| Crystal | Symmetry | Case | Method | Remark | Result |
|---|---|---|---|---|---|
| Y2Pt8P | Cm | - | MS-B86bl | - | DOS near EF (about ±0.4 eV) 0.440 states/eV per atom |
| LaNi4Si2 | I4/mcm, #140 | (101) surface, t_film = 12.8 Å | r2SCAN+rVV10 | - | calculated electronic band gap 0.00 eV |
| Ta5W | P4/mmm, #123 | (101) surface, t_film = 12.4 Å | PBEsol | - | work function φ 3.90 eV |
| YNi4Sb2 | P42/mnm | (100) surface, 11.1 Å film | HISS+SOC | - | calculated electronic band gap 0.00 eV |
| O3-NaTiS2 | R-3m | neutral H interstitial, 28-atom cell, from the pure elements | r2SCAN | - | defect formation enthalpy ΔHf 1.13 eV |
| Rb2MnF4 | C2/m, #12 | Ni-on-Mn substitution (Ni_Mn), 1 of 4 replaced | r2SCAN | - | calculated widest DOS gap near the Fermi level EF 2.111 eV; calculated HOMO-LUMO gap 2.111 eV |
| Al6As5Sb | C222, #21 | neutral As monovacancy (V_As) (site 2 of 3), simulation box of 24 atoms | GAM | doubtful: the moment doesn't fit the electron count, so bands are partly filled on this k-mesh | total magnetic moment per cell 0.778 μB; largest local magnetic moment (spin contribution) 0.059 μB |
| Ti5Co3 | P6_3/mcm, #193 | neutral interstitial O atom (O_i), Ti-rich limit, 32-atom supercell | HSE06 | doubtful: it includes the strain energy of another functional's geometry | defect formation enthalpy ΔHf -5.69 eV |
| Ti4GeC2P | P-6m2 | neutral C vacancy, 32-atom cell | HSE06 | - | DOS near EF (about ±0.4 eV) 0.330 states/eV per atom |
| Sr2IrCoSi2 | P-4m2, #115 | Ru-on-Ir substitution (Ru_Ir), 1 of 4 replaced | MS1 | doubtful: it includes the strain energy of another functional's geometry | substitutional energy 0.64 eV |
| NbRu2NiAl2 | Amm2 | Ga substituting for Al (next to 4 Al, 2 Nb, 4 Ni and 4 Ru), 12.5% Ga | BEEF-vdW | - | DOS near EF (about ±0.4 eV) 0.589 states/eV per atom |
| Sc6SiS5 | C2/m, #12 | - | PET-OMAD-S (machine-learned potential) | without LO-TO splitting | highest phonon wavenumber at q = 0 (without LO–TO splitting) 383 cm-1 |